* tetragonal Ba2BiRb2Sb (space group P-4m2): r2SCAN lowest optical phonon at the zone centre (negative if imaginary) 25.18 cm⁻¹
* rock-salt vanadium monocarbide (space group Fm-3m), [110]–[001] shear strain: +3.38%: PBEsol lowest optical phonon at the zone centre (negative if imaginary) 570.9 cm⁻¹
* monoclinic S8SnZr3 (space group C2/m): r²SCAN+D3(BJ) lowest optical phonon at the zone centre (negative if imaginary) 27.30 cm⁻¹
* orthorhombic platinum monosilicide, +3% isotropic strain within the (100) plane: r2SCAN lowest optical phonon at the zone centre (negative if imaginary) -39.61 cm⁻¹
* monoclinic tin niobate (SnNb2O6) (space group C2/c), -3.6% [100] uniaxial strain: r2SCAN lowest optical phonon at the zone centre (negative if imaginary) 60.82 cm⁻¹, mean electronic relative permittivity 6.270, long-wavelength refractive index (mean over directions) 2.504
* tetragonal BLi2S4Sc (space group I-4), in the Li2AlBS4 lattice: PBEsol lowest optical phonon at the zone centre (negative if imaginary) 92.45 cm⁻¹
* monoclinic Cd2MgS6Zn3 (space group Cm): PBEsol lowest optical phonon at the zone centre (negative if imaginary) 47.04 cm⁻¹, mean electronic relative permittivity 5.839, long-wavelength refractive index (mean over directions) 2.416
* trigonal Cu2KNaSe2 (space group P-3m1), -1% isotropic strain within the (0001) plane: PET-OMAD-S+D3(BJ) (machine-learned potential) lowest optical phonon at the zone centre (negative if imaginary) 60.77 cm⁻¹
* rhombohedral aluminium monoxycarbide (Al2CO) (space group R-3m), +0.75% isotropic strain within the (10-10) plane: r2SCAN lowest optical phonon at the zone centre (negative if imaginary) 153.6 cm⁻¹, mean lattice thermal conductivity at 300 K 13.15 W/(m K), lattice thermal conductivity across the c axis at 300 K 13.91 W/(m K), lattice thermal conductivity along the c axis at 300 K 11.62 W/(m K), mean lattice thermal conductivity at 300 K with a single isotope of each element 13.16 W/(m K)
* orthorhombic Cs3O2S2Ta (space group Imm2), 1.5 GPa: r2SCAN lowest optical phonon at the zone centre (negative if imaginary) -72.51 cm⁻¹, mean electronic relative permittivity 3.113, long-wavelength refractive index (mean over directions) 1.764
* L12 Rh3Ta (space group Pm-3m), +2.4% [001] uniaxial strain, lateral dimensions fixed: LDA lowest optical phonon at the zone centre (negative if imaginary) 116.5 cm⁻¹
* hexagonal Al3Li2Sr (space group P6/mmm): PBEsol lowest optical phonon at the zone centre (negative if imaginary) 111.6 cm⁻¹
* tetragonal Al5AsN4 (space group I-4m2): PBEsol lowest optical phonon at the zone centre (negative if imaginary) 96.21 cm⁻¹
* trigonal NbP2Ti (space group P-3m1), in the TiWP2 lattice: HSE06 lowest optical phonon at the zone centre (negative if imaginary) 232.8 cm⁻¹
* orthorhombic AgPdRhZr (space group Pmmm): HSE12 lowest optical phonon at the zone centre (negative if imaginary) 116.6 cm⁻¹
* tetragonal FH2MgRb (space group P4/mmm), +2.25% [110] uniaxial strain, lateral dimensions fixed: PBEsol+D4 lowest optical phonon at the zone centre (negative if imaginary) 145.0 cm⁻¹, mean electronic relative permittivity 3.140, long-wavelength refractive index (mean over directions) 1.772
* orthorhombic CNZr4 (space group Cmmm), +1% isotropic strain within the (010) plane: r2SCAN lowest optical phonon at the zone centre (negative if imaginary) 72.17 cm⁻¹
* orthorhombic Nb5Pb (space group Cmmm): PBEsol lowest optical phonon at the zone centre (negative if imaginary) 81.01 cm⁻¹
* LiHfIrSn (space group F-43m): PET-OMAD-S (machine-learned potential) lowest optical phonon at the zone centre (negative if imaginary) 135.6 cm⁻¹
* β-silver aluminum oxide: HSE06 lowest optical phonon at the zone centre (negative if imaginary) 49.91 cm⁻¹
* hexagonal CuLa3Se7Sn (space group P63), -4.5% [11-20] uniaxial strain, lateral dimensions fixed: PBEsol lowest optical phonon at the zone centre (negative if imaginary) 34.90 cm⁻¹
* orthorhombic indium metal (In) (space group Cmcm): SG4 lowest optical phonon at the zone centre (negative if imaginary) 34.09 cm⁻¹
* kesterite-type CZGS, +2% isotropic strain within the (100) plane: PET-OMAD-S+D3(BJ) (machine-learned potential) lowest optical phonon at the zone centre (negative if imaginary) 75.76 cm⁻¹
* cubic potassium tantalum oxide, relaxed from Pm-3m: LDA (remark: doubtful) lowest optical phonon at the zone centre (negative if imaginary) 114.2 cm⁻¹
* ZrGe2CuN (space group P4/mmm): HSE06 lowest optical phonon at the zone centre (negative if imaginary) -359.8 cm⁻¹
* trigonal AsGaInP (space group P3m1), +1.6% equibiaxial strain in (10-10), other strain components zero: r2SCAN lowest optical phonon at the zone centre (negative if imaginary) 35.48 cm⁻¹
* monoclinic AlBa3Ga2La3Si3 (space group C2), in the Ca3La3AlGa2Si3 lattice: PET-OMat-S (machine-learned potential) lowest optical phonon at the zone centre (negative if imaginary) 61.23 cm⁻¹
* CuTa2Sb3 (space group P-4m2): HSE06 lowest optical phonon at the zone centre (negative if imaginary) 86.05 cm⁻¹
* monoclinic AlAsInP (space group Cm): PBEsol lowest optical phonon at the zone centre (negative if imaginary) 50.31 cm⁻¹
* tetragonal PSiTe2Ti2 (space group P-4m2): r²SCAN+D3(BJ) lowest optical phonon at the zone centre (negative if imaginary) 72.64 cm⁻¹
* double perovskite barium calcium tungsten oxide (space group Fm-3m): BEEF-vdW lowest optical phonon at the zone centre (negative if imaginary) -83.47 cm⁻¹
* triclinic MgSSeTe2Tl2 (space group P1): MACE-MPA-0 (machine-learned potential) lowest optical phonon at the zone centre (negative if imaginary) 32.97 cm⁻¹